Compound	Symmetry	System	Method	Remark	Result
In2Te3	I41md	interstitial Te, in the growth that favours it most	r2SCAN+rVV10 with HSE06 band edges	further charges may be stable	formation energy at the VBM for charge state 0 0.31 eV; formation energy at the VBM for charge state -1 1.95 eV; formation energy at the VBM for charge state -2 3.29 eV
tetragonal CdHgMg2S4	#121	Vac_Hg center, in the growth environment that most promotes this defect	r2SCAN with HSE06 band edges	further charges may be stable	formation energy at the VBM for charge state +4 1.12 eV; formation energy at the VBM for charge state +3 1.40 eV; formation energy at the VBM for charge state +2 1.28 eV; formation energy at the VBM for charge state +1 2.62 eV; formation energy at the VBM for charge state 0 2.91 eV; formation energy at the VBM for charge state -1 3.55 eV
orthorhombic Ba2BiInS5	#36	Vac_S center, 4a position (0, 0.5, 0.91), optimal growth conditions for forming this defect	r2SCAN+rVV10 with HSE06 band edges	further charges may be stable	formation energy at the VBM for charge state +2 -0.70 eV; formation energy at the VBM for charge state +1 0.58 eV; formation energy at the VBM for charge state 0 1.37 eV
orthorhombic As2InK2Li	#64	Mg_Li center, in the growth environment that most promotes this defect	r2SCAN+rVV10 with HSE06 band edges	-	formation energy at the VBM for charge state +1 -0.62 eV; formation energy at the VBM for charge state 0 0.78 eV